DFT results

Be on Al's site next to Ga on Al's site in wurtzite AlN (P63mc) was studied in PBE0, where its E(0/1-) - E_VBM equals 1.37 eV.
The gallium–vacancy complex (Ga_{Zn}–V_{Zn}) in InGaZnO4 (P2/m) (an ordered alloy) was studied in HSE, where its Eb (> 0 is attractive) for EF = Ev + Eg/2 equals 0.89 eV and its Eb (> 0 is attractive) for n-type limit, EF = Ec equals 0.89 eV.
Within r²SCAN, the Ti4C3N (210) surface (Pm-3m) (Ti2C2 termination above Ti2CN) is found to have a work function Φ of 3.81 eV.
Within r²SCAN, the (01-12) surface of Ti3Ru4Zn (R-3m) (ending in half a plane of Ru over TiZn) is found to have a work function Φ of 4.14 eV.
the BaNbF7 (001) surface (P21/m) (F termination above F, from the bulk band edges) was studied in HSE, where its electron affinity χ equals 4.03 eV.
the Cr2As (100) surface (P4/nmm) (Cr2As termination above Cr2As) was studied in r²SCAN, where its mean in-plane tensile surface stress equals 0.6 N/m.
A selenium-site vacancy (V_{Se}) in Ba2YAlSe5 (P-1) (site 2i at 0.01 0.76 0.51) was studied in HSE (remark: further charges may be stable), where its E(2+/0) - E_VBM equals 1.47 eV and its E_CBM - E(2+/0) equals 1.06 eV.
Within r²SCAN, an isolated Al impurity in YMoC2 (Pnma) (remark: it replaces Mo) is found to have a dissolution energy at saturation of 1.59 eV and a ΔV on adding the solute of 0.6 Å³ per solute atom.